Task: estimate the HSE06 on r²SCAN+rVV10 geometries result for Mg-Zr co-doped wurtzite AlN with 8.33% Mg and 8.33% Zr on the cation sites ((0001)-oriented film at +1% epitaxial strain, biaxial, one Al40Mg4Zr4N48 special quasirandom structure, uniform switching through the hexagonal layered (h-BN-type) phase) (remark: not checked against measurements).
Answer: switching barrier 252.3 meV per formula unit

Task: estimate the r²SCAN+rVV10 result for ZrO2 (polar orthorhombic, No. 29) doped with Sc and W on 6.25% and 3.12% of the cation sites respectively (0 GPa, one Zr29Sc2WO64 quasirandom supercell, lowest of the unconstrained ferroelectric switching paths found, 32 formula units) (remark: not checked against measurements).
Answer: switching barrier 32.0 meV per formula unit

Task: estimate the DFT (PBEsol) result for polar orthorhombic (Pca21) Hf0.75Zr0.25O2 with Sr on 3.12% of the cation sites and compensating vacancies on 1.56% of the O sites (stress-free, one quasi-random Hf23Zr8SrO63 cell, lowest unconstrained path found for polarization reversal in 32 formula units) (remark: not checked against measurements).
Answer: switching barrier 51.3 meV per formula unit

Q: What does DFT-LDA give for wurtzite ZnO alloyed with Cd at 25% of the cation sites ((0001)-oriented film at -3% epitaxial strain, biaxial, one Zn36Cd12O48 special quasirandom structure, uniform switching through the hexagonal layered (h-BN-type) phase) (remark: not checked against measurements)?
A: The switching barrier is 353.8 meV per formula unit, the energy of the reversed state relative to the start, with the dopants left in place is 0.8 meV per formula unit and the spontaneous polarization (half the charge switched along c) is 96.4 μC/cm².